formula; space group; case; theory; remark; result
TiAl3 (titanium trialuminide); I4/mmm; F_i center, most stable position, F coordination: 2 Al + 1 Ti; r²SCAN; -; "shortest F-Al distance 1.81 Å; shortest F-Ti distance 2.07 Å; distance of F from the nearest ideal Al site 1.47 Å"
L12 Al3Sc(111)/L12 Al3Sc(111) interface with 11.5 × 10¹⁴ F atoms/cm²; -; from the lower lead upward, close-packed rows aligned, the leads mutually twinned; r²SCAN; "an idealized interface; a lower structure may exist"; "shortest F-Al distance 1.74 Å; shortest F-Sc distance 1.99 Å"
F interstitial at the Σ5 (310)[001] symmetric tilt GB of CsCl-structured NiAl; -; GB solute coverage = 1.29 atoms nm⁻²; r²SCAN; -; "shortest F-Al distance 1.86 Å; expansion normal to the boundary, relative to the clean one 0.09 Å"
NbAl3; I4/mmm; F migration by the interstitial mechanism, at the highest saddle for diffusion within the (001) plane, F next to 2 Al; r²SCAN; -; "shortest F-Al distance 1.75 Å; distance of F from the nearest ideal Al site 1.36 Å; length of F's hop 1.10 Å"
RuAl (CsCl structure) Σ3 (111)[1-10] STGB containing interstitial F; -; GB solute coverage = 6.49 atoms nm⁻²; r²SCAN; -; "shortest F-Al distance 1.96 Å; shortest F-Ru distance 2.39 Å; Bader charge of the F solute -0.95 e; expansion normal to the boundary, relative to the clean one 0.22 Å"
the Al-terminated θ-CuAl2(110) / 8.2 F atoms per nm² / Al2-terminated θ-CuAl2(110) junction; -; listed from the bottom up, close-packed rows parallel; r²SCAN; an idealized interface; "shortest F-Al distance 1.75 Å; shortest F-Cu distance 3.27 Å"
Al (aluminum); Fm-3m; Ti_Al–F_Al pair (with F off-center), 108-site cell, d_pair = 3.52 Å, site-to-site distance 3.99 Å, 2 host neighbors in common, CN(F–Al) = 3; r²SCAN; -; "shortest F-Al distance 1.89 Å; displacement of F off the lattice site 1.50 Å"